Simulation summary

At the DFT-LDA level, the (100) AsNbPTa surface [Imm2] (6.7 Å film) shows a specific surface energy of 2.79 J/m^2.
At the PET-MAD-S 1.6 (machine-learned potential) level, the (11-20) BrClCuLi surface [P3m1] (5.8 Å film) shows a specific surface energy of 0.11 J/m^2.
According to r2SCAN+D3(BJ)-ATM, the (11-20) surface of CsKPtCl3Br3 [R3m] (15.0 Å film) (remark: doubtful: it includes the strain energy of another functional's geometry) has a specific surface energy of 0.16 J/m^2.
At the PET-OMat-S (machine-learned potential) level, the (010) surface of TaW [P2/m] (15.9 Å film) shows a specific surface energy of 2.69 J/m^2.
At the DFT (PBE) level, the (110) surface of rock-salt ScN [Fm-3m] (7.9 Å film) (remark: doubtful: it includes the strain energy of another functional's geometry) shows a specific surface energy of 2.81 J/m^2.
At the PW91 level, the (010) surface of Ru2PAs [Pmn21] (5.6 Å film) (remark: doubtful: it includes the strain energy of another functional's geometry) shows a specific surface energy of 1.71 J/m^2.
According to Stillinger-Weber (force field), the (11-20) face of cadmium zinc sulfide CdZnS2 [R3m] (7.9 Å film) has a specific surface energy of 1.01 J/m^2.
At the rigid-ion Morse (force field) level, the (010) face of strontium calcium oxide SrCa3O4 [C2/m] (8.6 Å film) shows a specific surface energy of 1.32 J/m^2.
According to PET-OMat-S (machine-learned potential), the (010) face of Co-Pt-Al compound CoPt2Al2 [Imm2] (7.4 Å film) has a specific surface energy of 1.66 J/m^2.
According to PET-OMat-S+D3(BJ) (machine-learned potential), the (11-20) wurtzite indium monoantimonide surface (9.2 Å film) has a specific surface energy of 0.49 J/m^2.
At the rev-vdW-DF2 level, the (100) face of lithium gold oxide LiAuO [I4/mmm] (9.2 Å film) (remark: doubtful: it includes the strain energy of another functional's geometry) shows a specific surface energy of 1.80 J/m^2.
According to SevenNet-l3i5 (machine-learned potential), the (100) face of zirconium oxide (ZrO2) [P4_2/nmc] (5.4 Å film) has a specific surface energy of 1.53 J/m^2. Experimentally, ZrO2 (tetragonal, P42/nmc) has a mean surface energy of 0.9 J/m² (powder, nanostructure, surface enthalpy, nanocrystalline, area from XRD crystallite size, oxide melt solution calorimetry).